DFT results

We ran r2SCAN+rVV10 on antipolar orthorhombic (Pbca) ZrO2 with Sc on 6.25% of the cation sites and Mo on 3.12% of the cation sites (stress-free, one quasi-random Zr29Sc2MoO64 cell) (remark: not checked against measurements) and found that its calculated E_g (counting any defect levels) is 2.3 eV.

When wurtzite GaN with Ca on 8.33% of the cation sites and Ti on 8.33% of the cation sites ((0001) film at -2% biaxial strain, one quasi-random Ga40Ca4Ti4N48 cell, uniform polarization reversal through the layered hexagonal structure) is calculated with HSE06 on r2SCAN+rVV10 geometries, the calculated E_g (at the transition state) is 2.9 eV.

We ran HSE06 on r2SCAN+rVV10 geometries on Al/Cl co-substituted TiO2 (α-PbO2 type, 8 f.u., 2 Al replacing Ti and 2 Cl replacing O) (most stable of the configurations tested, unstressed, P1 space group) (remark: not checked against measurements; the α-PbO2-type cell is partly reconstructed; the α-PbO2-type cell's phonons weren't tested) and found that its calculated E_g is 4.6 eV.

When m-phase Hf0.5Zr0.5O2 (P21/c) containing barium at 3.12% and tantalum at 6.25% of all cations (stress-free, Zr15Hf14Ta2BaO64 SQS supercell, one configuration) is calculated with HSE06 on r2SCAN+rVV10 geometries (remark: not checked against measurements), the calculated E_g (counting any defect levels) is 4.9 eV.

We ran DFT-LDA on Sc/P co-substituted Pca2₁ HfO2 (Sc on 3.12% of cation sites, P on 3.12% of cation sites) (stress-free, Hf30ScPO64 SQS supercell, one configuration) (remark: not checked against measurements) and found that its calculated E_g (counting any defect levels) is 4.1 eV.

When polar orthorhombic (Pca21) Hf0.5Zr0.5O2 with Be on 3.12% of the cation sites and compensating vacancies on 1.56% of the O sites (clamped to the polar phase's (001) plane at -2% biaxial strain, in its own lowest orientation, one quasi-random Zr16Hf15BeO63 cell) is calculated with HSE06 on r2SCAN+rVV10 geometries (remark: not checked against measurements), the calculated E_g (counting any defect levels) is 5.5 eV.

We ran r2SCAN meta-GGA on polar orthorhombic (Pca21) Hf0.5Zr0.5O2 with Eu on 12.5% of the cation sites and compensating vacancies on 3.12% of the O sites (stress-free, Hf14Zr14Eu4O62 SQS supercell, one configuration) (remark: not checked against measurements; 4f levels left out) and found that its calculated E_g (counting any defect levels) is 4.2 eV.

When polar orthorhombic (Pca21) HfO2 with Nd on 6.25% of the cation sites and compensating vacancies on 1.56% of the O sites (epitaxial constraint: polar phase (111), biaxial strain +2%, orientation of lowest energy for this phase, 1 SQS, Hf30Nd2O63) is calculated with GGA-PBEsol (remark: not checked against measurements; 4f levels left out), the calculated E_g (counting any defect levels) is 3.5 eV.

When wurtzite ZnO with Se on 2.08% of the anion sites (stress-free, Zn48O47Se cell, lowest unconstrained path found for polarization reversal in 48 formula units) is calculated with HSE06 on r2SCAN+rVV10 geometries, the calculated E_g (at the transition state) is 2.3 eV.

We ran HSE06 on r2SCAN+rVV10 geometries on polar orthorhombic (Pca21) Hf0.5Zr0.5O2 with Gd on 12.5% of the cation sites and compensating vacancies on 3.12% of the O sites ((001) layer under equibiaxial strain of +2%, one Hf14Zr14Gd4O62 special quasi-random cell, domain-wall-free switching through Pbcm with oxygen displaced across the cation layers) (remark: 4f levels left out) and found that its calculated E_g (at the transition state) is 4.7 eV.

When AlGaSe2Te monolayer (α-In2Se3 type, Se-Al-Te-Ga-Se bottom to top) (polarization-flipped form with the fourfold metal on top, at the lattice of the polar form with the fourfold metal at the bottom) is calculated with DFT-LDA (remark: not checked against measurements; the polar form is unstable), the calculated E_g is 0.0 eV.